Computed values

DFT-LDA run on zirconium nitride bromide (ZrNBr), sheet, +2% equibiaxial in-plane strain finished: electron band mass = 0.62 m_0
AM05 run on tetragonal aluminum orthotantalate (AlTaO4) [P-4m2], at a pressure of 16 GPa (remark: doubtful) finished: electron band mass = 0.81 m_0
DFT (PBE) run on WMoS2Se2 [P3m1], at 0.5 GPa finished: electron band mass = 0.53 m_0
r2SCAN+D3(BJ)-ATM run on hexagonal lanthanum sesquioxide, uniaxially strained by +2% along [1-100], zero transverse strain (remark: doubtful) finished: electron band mass = 1.35 m_0
DFT (r2SCAN) run on tetragonal Ba2TiSnO6 [P4/mmm], at a pressure of 9 GPa (remark: doubtful) finished: electron band mass = 0.71 m_0
DFT (PBE) run on SnGeSi6O16 [C2] finished: electron band mass = 0.79 m_0
LDA (VWN) run on AlSb [F-43m] (remark: doubtful) finished: electron band mass = 0.07 m_0; vs experiment: electron mass = 0.3 m_e (approximate)
MS2 run on hexagonal MoSeTe [P63mc] finished: electron band mass = 0.52 m_0